Simulation summary

DFT (PBEsol) run on TiVB2 (space group Amm2) finished: density = 5.22 g/cm³, energy above competing phases = 14 meV/atom, states at Fermi level = 0.48 per eV per atom
DFT (r2SCAN) run on Nb3Ta10HfC7 (space group P3, No. 143) finished: density = 13.26 g/cm³, energy above competing phases = 13 meV/atom, cohesive energy = 8.22 eV/atom, states at Fermi level = 0.16 per eV per atom
DFT (r2SCAN) run on Sn2CdTeO8 (space group C2/m, No. 12) finished: density = 6.78 g/cm³, cohesive energy = 4.22 eV/atom
DFT (r2SCAN) run on Ni4Zr5P4 (space group I4/m, No. 87) finished: density = 7.03 g/cm³, energy above competing phases = 79 meV/atom, cohesive energy = 5.78 eV/atom, states at Fermi level = 0.65 per eV per atom
revTPSS run on TaW4Ru (space group P4mm) finished: density = 18.01 g/cm³, states at Fermi level = 0.58 per eV per atom
DFT (r2SCAN) run on AlY3O6 (space group Cmc21, No. 36) finished: density = 4.96 g/cm³, energy above competing phases = 15 meV/atom, cohesive energy = 7.04 eV/atom
DFT (r2SCAN) run on Cr2VC2 (space group Cmcm, No. 63) finished: density = 6.18 g/cm³, energy above competing phases = 79 meV/atom, states at Fermi level = 0.60 per eV per atom
r2SCAN+rVV10 run on CsSbTe4 (space group C2/c, No. 15) finished: density = 5.13 g/cm³, energy above competing phases = 99 meV/atom, cohesive energy = 2.60 eV/atom
rev-vdW-DF2 run on SnICl (space group Pnma, No. 62) finished: density = 4.68 g/cm³, energy above competing phases = 37 meV/atom
DFT (r2SCAN) run on MgSc2B6 (space group P6/mmm, No. 191) finished: density = 3.34 g/cm³, cohesive energy = 5.88 eV/atom, states at Fermi level = 0.177 per eV per atom
DFT (r2SCAN) run on BiPdW7Ti (space group P4/nmm, No. 129) finished: density = 15.82 g/cm³, energy above competing phases = 14 meV/atom, cohesive energy = 6.80 eV/atom, states at Fermi level = 0.49 per eV per atom
DFT (r2SCAN) run on KVMoO6 (space group Cc) finished: density = 3.51 g/cm³, energy above competing phases = 24 meV/atom, cohesive energy = 5.44 eV/atom
DFT (r2SCAN) run on KFeS2 (space group C2/c) finished: density = 2.69 g/cm³, energy above competing phases = 32 meV/atom, cohesive energy = 3.87 eV/atom
DFT (r2SCAN) run on Au2BaSiSe4 (space group I222, No. 23) finished: density = 6.52 g/cm³, cohesive energy = 3.83 eV/atom
r2SCAN+rVV10 run on NiNb2Se6 (space group C2/m, No. 12) finished: density = 6.18 g/cm³, cohesive energy = 4.56 eV/atom, states at Fermi level = 0.512 per eV per atom
DFT (r2SCAN) run on Tm6La2CP6 (space group Fm-3m, No. 225) finished: density = 6.80 g/cm³, states at Fermi level = 0.258 per eV per atom
DFT (r2SCAN) run on ordered Ta0.2Nb0.8C (space group I4/m, No. 87) finished: density = 9.06 g/cm³, energy above competing phases = 12 meV/atom, cohesive energy = 7.82 eV/atom, states at Fermi level = 0.34 per eV per atom
DFT (r2SCAN) run on FeCo3Si8 (space group Pm-3m) finished: density = 5.03 g/cm³, energy above competing phases = 54 meV/atom, cohesive energy = 5.00 eV/atom, states at Fermi level = 0.49 per eV per atom
r2SCAN+U run on Ni5O4(SO4) (space group R-3m) finished: density = 5.49 g/cm³
r2SCAN+U run on V2O2ClF (space group I4/m, No. 87) finished: density = 3.68 g/cm³
DFT (r2SCAN) run on TaCo3 (space group P63/mmc) finished: density = 12.46 g/cm³, states at Fermi level = 0.599 per eV per atom; vs measured: TaCo3 (α, Cu3Au type, Pm-3m): density = 12.25 g/cm³ (X-ray density, metastable phase, X-ray diffraction)
DFT (r2SCAN) run on VTiSi4 (space group F222, No. 22) finished: density = 4.43 g/cm³, energy above competing phases = 28 meV/atom, cohesive energy = 5.15 eV/atom, states at Fermi level = 0.31 per eV per atom
DFT (r2SCAN) run on CoYN (space group P42/mmc, No. 131) finished: density = 6.24 g/cm³, energy above competing phases = 327 meV/atom, cohesive energy = 5.52 eV/atom, states at Fermi level = 0.52 per eV per atom
DFT (r2SCAN) run on antiperovskite Sr3SbN (space group Pm-3m, No. 221) finished: density = 4.75 g/cm³, cohesive energy = 3.68 eV/atom